PBEsol predicts that SrPtSi in P4/nmm has a computed energy band gap of 0.0 eV.
PBEsol+SOC predicts that a substitutional molybdenum impurity at the aluminum site in delafossite silver aluminate in R3̄m, rhombohedral (1 in 7) has a M_tot per cell of 2.963 μB, a maximum atom-resolved spin moment of 2.280 μB and a maximum absolute m_orb over all atomic sites of 0.054 μB.
r2SCAN gives rhombohedral Sc₄Pt₂Ag in R3̄m, rhombohedral an atomic volume of 20 Å³ per atom.
PBEsol gives the tetragonal Pb₃SnS₂Se₂(110) surface in P4/mmm, tetragonal (14.9 Å film) an E_vac − E_CBM of 3.8 eV.
LDA predicts that tetragonal CaRu₂GeAs in I4mm, tetragonal has a computed energy band gap of 0.0 eV.
HSE06 gives Hg2Zn5S6Se in Cm a computed largest gap near EF of 1.784 eV and a computed E_LUMO − E_HOMO of 1.784 eV.
HSE06 gives a substitutional antimony impurity at the selenium site (site 3 of 3) in trigonal Zn₈Se₃Te₅ in P3m1, trigonal (1 in 9) (remark: doubtful) a computed largest gap near EF of 1.406 eV.
SCAN gives a neutral sulfur vacancy defect (next to 2 Pb and 4 Sn) in triclinic Pb₂Sn₂S₃Te in P1̄, triclinic (32-atom cell) a computed largest gap near EF of 0.424 eV and a computed E_LUMO − E_HOMO of 0.000 eV.
HSE06 predicts that a neutral rhodium vacancy defect in hexagonal CaRh₃Sn₂ in P6mm, hexagonal (36-atom cell) has a DOS near EF (about ±0.4 eV) of 0.355 states/eV per atom.
PBEsol+DMFT predicts that a neutral iodine vacancy defect (site 1 of 3) in triclinic CuI₃ in P1̄, triclinic (32-atom cell) has a largest persistent d-electron local moment in the paramagnet of 0.017 μB and a max. d-shell μ_inst of 0.246 μB.
HSE06 gives the tetragonal BaLa₄(101) surface in I4/mmm, tetragonal (11.0 Å film) a WF of 2.8 eV.
r2SCAN predicts that a neutral palladium vacancy defect (6-fold site) in monoclinic Sr₃Pd₇Si₂ in C2/m, monoclinic (36-atom cell) has a DOS near EF (about ±0.4 eV) of 0.408 states/eV per atom.
r2SCAN gives the tetragonal La₂Sb(101) surface in P4/nmm, tetragonal (8.2 Å film) a DOS near EF (about ±0.2 eV) of 1.148 states/eV per atom.
r2SCAN-L gives a neutral chromium vacancy defect (site 3 of 3) in tetragonal Nb₄WCr₃N₄ in P4mm, tetragonal (48-atom cell, from the pure elements) (remark: doubtful: it includes the strain energy of another functional's geometry) a formation energy E_f of 2.6 eV.
PBEsol gives Pd5CuAs in P4/mmm a DOS near EF (about ±0.4 eV) of 0.653 states/eV per atom.
PET-OMat-S (machine-learned potential) predicts that a neutral gallium vacancy defect in hexagonal Zr₂Ga in P6₃/mmc, hexagonal (36-atom cell, Ga-rich) has a formation energy E_f of 3.1 eV.